First-principles data

PuNa₂Br₅ in No. 63 | r2SCAN+rVV10 | formation energy -1.79 eV atom⁻¹
Co₃ErSi₂ in No. 74 | r2SCAN | formation energy -0.63 eV atom⁻¹
C16H14N4O in P21 | r2SCAN+rVV10 | formation energy 0.07 eV atom⁻¹
Ga₂NiSr₃ in No. 62 | r2SCAN | formation energy -0.31 eV atom⁻¹
C₁₅H₉N in No. 43 | r2SCAN+rVV10 | formation energy 0.21 eV atom⁻¹
CuGdSb₂ in No. 129 | r2SCAN | formation energy -0.70 eV atom⁻¹
VNpInCl₆ in No. 163 | r2SCAN+U | formation energy -1.79 eV atom⁻¹
Bi₂Ca₃O in No. 63 | r2SCAN+rVV10 | formation energy -1.69 eV atom⁻¹